Calculated properties

formula, space group, system, expt., method, remark, result
(010)-oriented Br3LiSn surface, "P21/m, monoclinic", 8.6 Å film, -, HISS, -, theoretical band gap 4.17 eV
(0001)-oriented hexagonal Gd2O3 surface, -, 5.8 Å film, Gd2O3 (Ia-3): electron affinity = 2.5 eV, r²SCAN, -, electron affinity 2.33 eV
FeMoNi14, "P4/mmm, tetragonal", -, -, GGA-PBEsol, -, lattice constant a 4.960 Å; lattice constant c 6.968 Å
AcLi2NaP2, "P-3m1, trigonal", "neutral interstitial H atom, 54-atom cell", -, M05, -, theoretical widest gap near the Fermi level 1.202 eV; largest spin moment on one atom 0.215 μB
RuRh4Al5, P4/mmm, -, -, r²SCAN, -, volume 13.2 Å³/atom
(101)-oriented Ga4V2Zr surface, "I4/mmm, tetragonal", 4.0 Å film, -, r²SCAN, -, mean distance to the nearest neighbour 2.495 Å; distance between the film's outermost nuclei 2.430 Å; shortest distance between two atoms 2.158 Å
Ag2AuSn, "I-4m2, tetragonal", -, -, GGA-PBEsol, -, density of states within about 0.2 eV of the Fermi level 0.237 states/eV per atom; mean Fermi velocity 9.392 10⁵ m/s; shear modulus (Hill average) 21.03 GPa; Young's modulus (Hill average) 59.23 GPa; elastic constant C11 131.7 GPa; elastic constant C12 81.89 GPa
CrMn4W, "F-43m, cubic", "neutral antisite Cr on the W sublattice, 24-atom cell", -, HSE, -, density of states within about 0.4 eV of the Fermi level 0.912 states/eV per atom
(010)-oriented B2NiW2 surface, "Immm, orthorhombic", 9.1 Å film, -, HSE, doubtful: it includes the strain energy of another functional's geometry, surface energy 3.42 J/m2
(001)-oriented C2TcU surface, "Pnma, orthorhombic", 5.5 Å film, -, r2SCAN+SOC, doubtful: it includes the strain energy of another functional's geometry, surface energy 2.80 J/m2
(110)-oriented CoNi3 surface, "P4/mmm, tetragonal", 3.5 Å film, -, optPBE-vdW, -, density of states within about 0.2 eV of the Fermi level 1.531 states/eV per atom; spin polarisation near the Fermi level -77.51 %; largest spin moment on one atom 1.835 μB
ordered Cd0.5Hg0.5Te, "Pm, monoclinic", "neutral vacant Hg site (site 2 of 3), 24-atom cell", -, LAK, -, theoretical widest gap near the Fermi level 0.626 eV; theoretical gap between filled and empty levels 0.000 eV